When GaTiTaO6 [P42nm, No. 102] is calculated with r2SCAN (on a learned potential's structures, which DFT didn't relax again where its forces were small, with any size correction from that potential's own relaxations), the migration barrier for O by vacancies in all three directions is 1.40 eV.

We ran r2SCAN (on a learned potential's structures, which DFT didn't relax again where its forces were small, with any size correction from that potential's own relaxations) on La4Ga2O9 cuspidine (ion: O, by: vacancy, directions: 3) (remark: here with no correction for the supercell's size) and found that its migration barrier for O by vacancies in all three directions is 1.23 eV.

We ran r2SCAN+U (on a learned potential's structures, which DFT didn't relax again where its forces were small, with any size correction from that potential's own relaxations) on Bi2NiO6 [P42/mnm, No. 136] and found that its migration barrier for O by vacancies in all three directions is 1.18 eV.

When scandium chromite (ScCrO3) [R3c, No. 161] (ion: O, by: vacancy, directions: 3) is calculated with r2SCAN (on a learned potential's structures, which DFT didn't relax again where its forces were small, with any size correction from that potential's own relaxations), the migration barrier for O by vacancies in all three directions is 0.96 eV.

When double perovskite Ba2NiMoO6 is calculated with r2SCAN+U (on a learned potential's structures, which DFT didn't relax again where its forces were small, with any size correction from that potential's own relaxations), the migration barrier for O by vacancies in all three directions is 1.49 eV.

When Ba6ZrO8 [Fm-3m, No. 225] (ion: O, by: vacancy, directions: 3) is calculated with r2SCAN (on a learned potential's structures, which DFT didn't relax again where its forces were small, with any size correction from that potential's own relaxations), the migration barrier for O by vacancies in all three directions is 0.93 eV.

We ran r2SCAN (on a learned potential's structures, which DFT didn't relax again where its forces were small, with any size correction from that potential's own relaxations) on lanthanum zirconate (La2Zr2O7) [Fd-3m, No. 227] and found that its migration barrier for O by vacancies in all three directions is 0.63 eV.

When CsTaB2O6 [Pmn21, No. 31] is calculated with r2SCAN (on a learned potential's structures, which DFT didn't relax again where its forces were small, with any size correction from that potential's own relaxations), the migration barrier for O by vacancies in all three directions is 2.26 eV.

We ran r2SCAN (on a learned potential's structures, which DFT didn't relax again where its forces were small, with any size correction from that potential's own relaxations) on monoclinic gadolinium oxide [C2/m, No. 12] (remark: here with no correction for the supercell's size) and found that its migration barrier for O by vacancies in all three directions is 0.85 eV.

We ran r2SCAN (on a learned potential's structures, which DFT didn't relax again where its forces were small, with any size correction from that potential's own relaxations) on Mg2Sn3O8 [P63mc] (remark: here with no correction for the supercell's size) and found that its migration barrier for O by vacancies in all three directions is 1.75 eV.

When HfSnO4 [P2/c, No. 13] (ion: O, by: vacancy, directions: 3) is calculated with r2SCAN (on a learned potential's structures, which DFT didn't relax again where its forces were small, with any size correction from that potential's own relaxations) (remark: here with no correction for the supercell's size), the migration barrier for O by vacancies in all three directions is 1.43 eV.

When Ba2La2O5 [C2/m, No. 12] is calculated with r2SCAN (on a learned potential's structures, which DFT didn't relax again where its forces were small, with any size correction from that potential's own relaxations), the migration barrier for O by vacancies in all three directions is 1.56 eV.

When schafarzikite-type CoSb2O4 is calculated with r2SCAN+U (on a learned potential's structures, which DFT didn't relax again where its forces were small, with any size correction from that potential's own relaxations) (remark: here with no correction for the supercell's size), the migration barrier for O by vacancies in all three directions is 1.45 eV.

When Y3Al3Cr2O12 [Ia-3d, No. 230] is calculated with r2SCAN (on a learned potential's structures, which DFT didn't relax again where its forces were small, with any size correction from that potential's own relaxations) (remark: here with no correction for the supercell's size), the migration barrier for O by vacancies in all three directions is 1.18 eV.

We ran r2SCAN (on a learned potential's structures, which DFT didn't relax again where its forces were small, with any size correction from that potential's own relaxations) on SrSiO3 [Pm-3m] and found that its migration barrier for O by vacancies in all three directions is 0.31 eV.

We ran r2SCAN (on a learned potential's structures, which DFT didn't relax again where its forces were small, with any size correction from that potential's own relaxations) on CaMgGe2O6 [C2/c, No. 15] (remark: here with no correction for the supercell's size) and found that its migration barrier for O by vacancies in all three directions is 2.70 eV.